Calculated properties

PBEsol run on Ba3SnS5 in I4/mcm, neutral V_Ba defect (8-fold site), 36-atom host supercell finished: mean outward shift of the defect site's first shell of neighbours = 0.110 Å, largest shift of a host atom = 0.251 Å
PBEsol run on β-Ga2Se3, neutral V_Ga defect (site 1 of 2), 30-atom host supercell finished: mean outward shift of the defect site's first shell of neighbours = 0.021 Å, largest shift of a host atom = 0.754 Å
PBE run on InGaAl2Se6 in R3, neutral In_Al defect (site 2 of 2), 40-atom host supercell finished: mean outward shift of the defect site's first shell of neighbours = 0.139 Å, largest shift of a host atom = 0.173 Å
PBEsol run on InGaAlN3 in P3m1, neutral Al vacancy (site 2 of 2), 36-atom cell finished: mean outward shift of the defect site's first shell of neighbours = 0.362 Å, largest shift of a host atom = 0.488 Å
PBEsol run on LaIrSi3 in I4mm, neutral Si vacancy (4-fold site), 25-atom cell finished: mean outward shift of the defect site's first shell of neighbours = 0.030 Å, largest shift of a host atom = 0.067 Å
PBE run on Li2HgI4 in P-42m, neutral V_Li defect, 28-atom host supercell finished: mean outward shift of the defect site's first shell of neighbours = -0.179 Å, largest shift of a host atom = 0.287 Å
r2SCAN run on AuCu3-type YIn3 in Pm-3m, neutral In vacancy, 32-atom cell finished: mean outward shift of the defect site's first shell of neighbours = -0.049 Å, largest shift of a host atom = 0.095 Å
PBEsol run on Cd4MnTe5 in I-4, neutral Cd-on-Te antisite (next to 4 Cd), 30-atom cell finished: mean outward shift of the defect site's first shell of neighbours = 0.027 Å, largest shift of a host atom = 0.191 Å
PBEsol run on TiNbCo4 in F-43m, neutral Co_Nb defect, 24-atom host supercell finished: mean outward shift of the defect site's first shell of neighbours = -0.053 Å, largest shift of a host atom = 0.213 Å
PBE run on Al2InGaO6 in P-3m1, neutral O vacancy (next to 3 Al), 30-atom cell finished: mean outward shift of the defect site's first shell of neighbours = -0.040 Å, largest shift of a host atom = 0.063 Å
PBE run on Na2AgBi3S6 in P-1, neutral Bi_Na defect, 24-atom host supercell finished: mean outward shift of the defect site's first shell of neighbours = -0.058 Å, largest shift of a host atom = 0.104 Å
PBEsol run on InAlSb2 in Cm, neutral V_Al defect (site 1 of 3), 36-atom host supercell finished: mean outward shift of the defect site's first shell of neighbours = -0.342 Å, largest shift of a host atom = 0.621 Å
PBEsol run on beta-Li3Sb, neutral V_Sb defect, 64-atom host supercell finished: mean outward shift of the defect site's first shell of neighbours = -0.059 Å, largest shift of a host atom = 0.187 Å
PBE run on SiGe in I-4m2, neutral V_Ge defect (next to 4 Si), 30-atom host supercell finished: mean outward shift of the defect site's first shell of neighbours = -0.203 Å, largest shift of a host atom = 0.245 Å
PBE run on Cd3SiO5 in P4/nmm, neutral V_O defect (2-fold site), 36-atom host supercell finished: mean outward shift of the defect site's first shell of neighbours = -0.076 Å, largest shift of a host atom = 0.442 Å
r2SCAN run on AuCu3-type LuGa3, neutral Ga_Lu defect, 32-atom host supercell finished: mean outward shift of the defect site's first shell of neighbours = -0.062 Å, largest shift of a host atom = 0.062 Å
PBEsol run on In2PAs in Pm, neutral As_In defect (site 6 of 6), 24-atom host supercell finished: mean outward shift of the defect site's first shell of neighbours = -0.023 Å, largest shift of a host atom = 0.054 Å
PBEsol run on K3ZnH5 in I4/mcm, neutral V_K defect (10-fold site), 36-atom host supercell finished: mean outward shift of the defect site's first shell of neighbours = 0.151 Å, largest shift of a host atom = 0.222 Å
PBEsol run on Hf4N3 in R3m, neutral V_N defect (site 1 of 3), 28-atom host supercell finished: mean outward shift of the defect site's first shell of neighbours = 0.027 Å, largest shift of a host atom = 0.064 Å
PBEsol run on cubic TiKRbCl6 in #216, neutral K antisite on the Rb site, simulation box of 36 atoms finished: mean outward shift of the defect site's first shell of neighbours = -0.023 Å, largest shift of a host atom = 0.025 Å
LDA run on Al2AsSb in R3m, neutral V_Al defect (next to 3 As and 1 Sb), +1.5% biaxial strain in the (0001) plane (cubic {111}), 52-atom supercell finished: mean outward shift of the defect site's first shell of neighbours = -0.188 Å, largest shift of a host atom = 0.727 Å
r²SCAN+rVV10 run on PbCdPF in P4/nmm, neutral V_Pb defect, 32-atom host supercell finished: mean outward shift of the defect site's first shell of neighbours = 0.178 Å, largest shift of a host atom = 0.190 Å
PBEsol run on Zn2Ti3O8 in R-3m, neutral V_O defect (4-fold site), 26-atom host supercell finished: mean outward shift of the defect site's first shell of neighbours = -0.077 Å, largest shift of a host atom = 0.374 Å
PBE run on theta-Al2O3, neutral V_Al defect (6-fold site), 30-atom host supercell finished: mean outward shift of the defect site's first shell of neighbours = 0.216 Å, largest shift of a host atom = 0.367 Å
PBE run on WAl5 in P6322, neutral Al_W defect, 36-atom host supercell finished: mean outward shift of the defect site's first shell of neighbours = 0.035 Å, largest shift of a host atom = 0.070 Å
PBE run on cubic perovskite CsCaF3, neutral Ca_Cs defect, 35-atom host supercell finished: mean outward shift of the defect site's first shell of neighbours = -0.004 Å, largest shift of a host atom = 0.542 Å
LDA run on CdHg2Zn2Te5 in Cm, neutral Zn vacancy (site 1 of 2), 30-atom cell finished: mean outward shift of the defect site's first shell of neighbours = -0.194 Å, largest shift of a host atom = 0.254 Å
PBEsol run on Mg2CdZnO4 in Pm, neutral V_Mg defect (site 2 of 2), +0.8% biaxial epitaxial strain on (001) (ordered-phase indexing), 32-atom simulation cell finished: mean outward shift of the defect site's first shell of neighbours = 0.449 Å, largest shift of a host atom = 0.826 Å
LDA run on MgZnO2 in C2/m, neutral V_Mg defect (site 2 of 2), 32-atom host supercell finished: mean outward shift of the defect site's first shell of neighbours = 0.209 Å, largest shift of a host atom = 0.286 Å
PBE run on In3Ga4As7 in Cm, neutral V_As defect (site 1 of 7), 42-atom host supercell finished: mean outward shift of the defect site's first shell of neighbours = -0.260 Å, largest shift of a host atom = 0.452 Å
PBEsol run on SnSi2Ge3 in Cm, neutral Si_Ge defect (next to 1 Ge, 1 Si and 2 Sn), 36-atom host supercell finished: mean outward shift of the defect site's first shell of neighbours = -0.035 Å, largest shift of a host atom = 0.040 Å
PBEsol run on InAlPAs in R3m, neutral As-on-In antisite, 28-atom cell finished: mean outward shift of the defect site's first shell of neighbours = -0.013 Å, largest shift of a host atom = 0.098 Å